Al₂CuMn (P4/mmm); r2SCAN meta-GGA; density 5.37 g/cm^3; decomposition energy (negative if stable) -2 meV atom⁻¹; atomization energy per atom 3.86 eV per atom; DOS(E_F) 0.30 per eV per atom
AlGeAs (R3m); r2SCAN meta-GGA; density 4.20 g/cm^3; decomposition energy (negative if stable) 58 meV atom⁻¹; atomization energy per atom 3.81 eV per atom
In₄Se₃ (Pnnm); r2SCAN meta-GGA; density 5.78 g/cm^3; decomposition energy (negative if stable) 17 meV atom⁻¹; atomization energy per atom 3.02 eV per atom
Gd₅C₂Cl₉ (P2₁/c); r2SCAN meta-GGA; density 4.40 g/cm^3; decomposition energy (negative if stable) 1 meV atom⁻¹; atomization energy per atom 5.09 eV per atom
KBa2As (P-3m1); r2SCAN meta-GGA; density 2.73 g/cm^3; decomposition energy (negative if stable) 26 meV atom⁻¹; atomization energy per atom 2.77 eV per atom; DOS(E_F) 0.51 per eV per atom
IrNiTh₂ (P2₁/m); r2SCAN meta-GGA; density 13.09 g/cm^3; decomposition energy (negative if stable) -22 meV atom⁻¹; atomization energy per atom 6.68 eV per atom; DOS(E_F) 0.59 per eV per atom
Zn₂P₂S₆ (C2/m); r2SCAN+rVV10; density 3.23 g/cm^3; decomposition energy (negative if stable) -3 meV atom⁻¹; atomization energy per atom 3.42 eV per atom; vs experimental value: density = 3.207 g/cm³ (monoclinic, calculated from X-ray cell)
ordered RbTe₀.₅S₀.₅ (Pnma); r2SCAN meta-GGA; density 3.69 g/cm^3; decomposition energy (negative if stable) 3 meV atom⁻¹; atomization energy per atom 2.74 eV per atom
CrB-type NbB (Cmcm); DFT (PBEsol); density 7.67 g/cm^3; decomposition energy (negative if stable) -45 meV atom⁻¹; DOS(E_F) 0.24 per eV per atom; vs experimental value: density = 7.5 g/cm³ (theoretical (X-ray) density)
EuIrZn2 (Cmcm); r2SCAN meta-GGA; density 10.11 g/cm^3; decomposition energy (negative if stable) 30 meV atom⁻¹; atomization energy per atom 3.49 eV per atom; DOS(E_F) 0.69 per eV per atom
CaRhAl (Pnma); r2SCAN meta-GGA; density 4.86 g/cm^3; decomposition energy (negative if stable) 75 meV atom⁻¹; atomization energy per atom 4.41 eV per atom; DOS(E_F) 0.48 per eV per atom
TiNi6Cu (P4/mmm); r2SCAN meta-GGA; density 8.70 g/cm^3; decomposition energy (negative if stable) 42 meV atom⁻¹; atomization energy per atom 4.75 eV per atom; DOS(E_F) 0.79 per eV per atom
Sr2MnTiO6 (Fm-3m); r2SCAN+U; density 5.44 g/cm^3
HfNdSbO₆ (P312); HSE06 hybrid DFT; density 7.12 g/cm^3; decomposition energy (negative if stable) 39 meV atom⁻¹
Sc2SeO6 (P212121); r2SCAN meta-GGA; density 4.41 g/cm^3; decomposition energy (negative if stable) 37 meV atom⁻¹; atomization energy per atom 5.50 eV per atom
AlSc₃C₄ (Immm); r2SCAN meta-GGA; density 3.77 g/cm^3; decomposition energy (negative if stable) 13 meV atom⁻¹; atomization energy per atom 6.33 eV per atom; DOS(E_F) 0.22 per eV per atom